Crystal	Case	Functional	Remark	Solution energy (taking up rock-salt CaO and giving off rutile TiO2) [eV per Ca]
freestanding anatase (I41/amd) TiO2 (101) slab with 6 cation layers	Ca-doped on Ti sites in a 2×1 cell, 1 Ca and 1 O vacancy per 39 Å² cell, bare, dopants in the middle layers	one-shot HSE06 on r2SCAN+rVV10 orbitals and geometries	not checked against measurements	1.259